m-HfO2, arsenic on the hafnium site, defect charge of +1 by DFT-r2SCAN → distance from As to O (the nearest O) 1.81 Å, stretching force constant between As and O (the nearest O) 10.0 eV/Å², distance from As to O (the 2nd nearest O) 1.84 Å, stretching force constant between As and O (the 2nd nearest O) 7.0 eV/Å², distance from As to O (the 3rd nearest O) 1.86 Å, stretching force constant between As and O (the 3rd nearest O) 6.0 eV/Å²
bare Al(111), reaction TiCl3* → TiCl2* + Cl* (further dissociation; following TiCl4 → TiCl3* + Cl*; the grafted Ti is bonded to three Al of the surface), 1.10 nm² cell by transition-state theory on rev-vdW-DF2//r²SCAN+rVV10 (remark: not checked against measurements; a lower path may exist) → log10 of the rate constant of crossing the barrier in s⁻¹ (from the start of the path, 100 °C) 5.7, log10 of the rate constant of crossing the barrier in s⁻¹ (from the start of the path, 200 °C) 7.2, log10 of the rate constant of crossing the barrier in s⁻¹ (from the start of the path, 300 °C) 8.1, log10 of the rate constant of crossing the barrier in s⁻¹ (from the start of the path, 400 °C) 8.8
amorphous indium zinc oxide with an atomic In:Zn ratio of 5:1, O atom (bonded to 3 In; 1.64 Å from the defect) at interstitial H (charge -1; as a hydroxyl; nearest metals In at 2.6 Å, In at 2.8 Å, In at 2.8 Å, In at 2.8 Å and In at 2.8 Å) by DFT-r2SCAN (remark: such values missed their lab check; a learned potential made the glass; it may ionize in a larger cell; metals trap two of the electrons, and in HSE06 such forms are almost never as stable as charge +1; includes a lasting rearrangement of the glass) → quadrupole coupling C_Q of ¹⁷O 3.54 MHz, field-gradient asymmetry η 0.48
oxygen vacancy (V_O) in the vicinity of the SiO2/Si(001) interface, 0.1 Å into the Si from interface 1, total charge +1, reaction: Si-H-Si → Si-Si + H on a nearby anion by HISS + transition-state theory with a kT/h prefactor (remark: one path at one site in one model; more than one step, with one saddle converged; the products have a lower arrangement; not checked against measurements) → log10 of the zero-point-corrected reverse rate per second (at 125 °C) 4.2, log10 of the zero-point-corrected reverse rate per second (at 400 °C) 8.0
hydroxylated monoclinic ZrO2(-111), with 4.5 bridging OH per nm², Cl atom (in BCl2; bonded to B, and to Zr of the surface; one of 2 alike) of the adsorbed product of the step O-H* + BCl3 → O-BCl2* + HCl, coverage 0.75 per nm² by r²SCAN ΔSCF on r²SCAN+rVV10 geometries (remark: its lab check passed, but had no case like this; the product may have lower forms) → core-level Cl 2p3/2 binding energy (from the vacuum level of the adsorbate-free surface, calibrated to one measured line) 203.64 eV
Al(N(CH3)2)(acac) adsorbed on Al-terminated NiAl(100), acac: acetylacetonate by rev-vdW-DF2 → shortest bond from adsorbate C to surface Al 2.07 Å, shortest bond from adsorbate O to surface Al 1.83 Å, longest Al-C bond length within the adsorbate 2.48 Å, longest C-C bond length within the adsorbate 1.52 Å, Al-O bond length within the adsorbate 1.83 Å, C-O bond length within the adsorbate 1.61 Å
wurtzite ZnO, clean (10-10) surface, ordered monolayer of the alcohol C18H38O (R-OH → RO* + H*, R = octadecyl, H* on a surface anion), grafting density 4.47 molecules/nm², 3 per simulation cell by BEEF-vdW on rev-vdW-DF2 geometries (remark: this kind of calculation missed its lab check; such changes were mostly too negative; protons moved, so the layer isn't quite the equation's product) → change in work function on coating (the step in the vacuum level, with no band bending) -0.89 eV
amorphous InGaZnO4 (cooled at 3 K/ps), In atom (bonded to 5 O; to 4 O without the defect; 3.42 Å from the defect) at an O vacancy (charge +2; the missing O was bonded to 2 Ga and 2 Zn; nearest metals Ga at 2.1 Å, Zn at 2.2 Å, Zn at 2.3 Å, Ga at 2.4 Å and In at 3.4 Å) by HSE06 on r²SCAN geometries (remark: such values missed their lab check, which had only other elements; a learned potential made the glass) → quadrupole coupling C_Q of ¹¹⁵In -265 MHz